Computed values

BiGeSb₃Te₇ (P3m1, No. 156) by rev-vdW-DF2 => volume per atom 32 Å³ per atom
strontium hafnium selenide (P4mm, No. 99) by r2SCAN => volume per atom 29 Å³ per atom
C₃NZr₄ (Pm3̄m, No. 221) by PET-OMat-S (machine-learned potential) => volume per atom 13 Å³ per atom
Fe2PdMn (P3m1), -1% biaxial strain in the (0001) plane by PBEsol (remark: not the ground state; doubtful) => volume per atom 11 Å³ per atom
NiRu₃Y₂ (R3̄m, No. 166), +1% biaxial strain in the (11-20) plane by PBEsol => volume per atom 17 Å³ per atom
HfN₈Nb₇ (P2/m, No. 10) by LDA => volume per atom 11 Å³ per atom
AuCl₃In₂ (P3̄m1, No. 164), at 1.5 GPa by PBE => volume per atom 27 Å³ per atom
O₆SnSr₂Ti (Fm3̄m, No. 225) by PBE => volume per atom 13 Å³ per atom